Calculated properties

Within HSE06+rVV10 on r2SCAN+rVV10 geometries, one In atom on free-standing monolayer h-BN with a four-atom hole (one N and its three neighbours) whose 6 rim atoms each carry one H (remark: not checked against measurements) is found to have a barrier to pass through the sheet from where it lands of 1.72 eV.
Within r2SCAN+rVV10, isolated Cs atom on defective free-standing ML 1H-MoSe2 (one V_Se, upper Se sublayer) (remark: not checked against measurements) is found to have a barrier to pass through the sheet from where it lands (from above) of 9.67 eV and a barrier to pass through the sheet from where it lands (from below) of 9.20 eV.
single Pb atom on freestanding monolayer h-BN with a divacancy was studied in RPBE on r2SCAN+rVV10 geometries (remark: not checked against measurements; leaving the opening costs more), where its barrier to pass through the sheet from where it lands equals 2.74 eV.
Within HSE06+rVV10 on r2SCAN+rVV10 geometries, Mo/1H-MoTe2 free-standing monolayer with one Te2 double vacancy, both Te atoms of a column removed (one Mo atom) (remark: not checked against measurements; the top is a crossing of two electronic states; leaving the opening costs more) is found to have a barrier to pass through the sheet from where it lands of 0.83 eV.
a single Co adatom on free-standing pristine graphene under 6% biaxial tensile strain was studied in RPBE on r2SCAN+rVV10 geometries (remark: not checked against measurements), where its barrier to pass through the sheet from where it lands equals 3.00 eV.
single Rh atom on freestanding monolayer 1H-MoTe2 with a V_Mo defect was studied in rev-vdW-DF2 on r2SCAN+rVV10 geometries (remark: not checked against measurements; a trap on the path costs more to leave; leaving the opening costs more), where its barrier to pass through the sheet from where it lands equals 0.55 eV.
Within r2SCAN+rVV10, one Au atom on defect-free freestanding single-layer 1T-TiS2 (remark: not checked against measurements) is found to have a barrier to pass through the sheet from where it lands of 2.03 eV.
one Al atom on free-standing monolayer 1H-MoS2 with O substituting both S atoms of one column was studied in RPBE on r2SCAN+rVV10 geometries (remark: not checked against measurements), where its barrier to pass through the sheet from where it lands equals 3.76 eV.
Within RPBE on r2SCAN+rVV10 geometries, one Ru atom on a perfect, vacancy-free 1H-MoSe2 ML sheet (freestanding) (remark: not checked against measurements) is found to have a barrier to pass through the sheet from where it lands of 1.45 eV.
Within rev-vdW-DF2 on r2SCAN+rVV10 geometries, one Ru atom on free-standing monolayer 1H-MoTe2 with O in place of one Te of the upper face (remark: not checked against measurements; a trap on the path costs more to leave; from below, a trap on the path costs more to leave; assumes that the spin changes freely) is found to have a barrier to pass through the sheet from where it lands (from above) of 1.68 eV and a barrier to pass through the sheet from where it lands (from below) of 0.23 eV.
Within rev-vdW-DF2 on r2SCAN+rVV10 geometries, a single Zn adatom on free-standing monolayer h-BN containing a B monovacancy with its 3 edge atoms substituted by O (remark: not checked against measurements) is found to have a barrier to pass through the sheet from where it lands of 5.25 eV.
one Mn atom on free-standing monolayer 1T-PtS2 with two S vacancies, one in each face and as close as they can be was studied in HSE06+rVV10 on r2SCAN+rVV10 geometries (remark: not checked against measurements; the empty opening is metastable; a trap on the path costs more to leave; leaving the opening costs more), where its barrier to pass through the sheet from where it lands equals 1.40 eV.
a lone Zn atom on a free-standing graphene membrane with a 21.8° tilt grain boundary consisting of pentagons and heptagons was studied in RPBE on r2SCAN+rVV10 geometries (remark: not checked against measurements), where its barrier to pass through the sheet from where it lands equals 7.16 eV.
isolated Zn atom on defective free-standing ML GaS (one V_S, upper face) was studied in rev-vdW-DF2 on r2SCAN+rVV10 geometries (remark: not checked against measurements; a trap on the path costs more to leave), where its barrier to pass through the sheet from where it lands (from above) equals 1.42 eV and its barrier to pass through the sheet from where it lands (from below) equals 1.32 eV.
one V atom on free-standing graphene with a single C vacancy was studied in HSE06+rVV10 on r2SCAN+rVV10 geometries (remark: not checked against measurements; leaving the opening costs more), where its barrier to pass through the sheet from where it lands equals 3.28 eV.
Within RPBE on r2SCAN+rVV10 geometries, single Ag atom on a freestanding 1L graphene sheet with no defects (remark: not checked against measurements) is found to have a barrier to pass through the sheet from where it lands of 10.78 eV.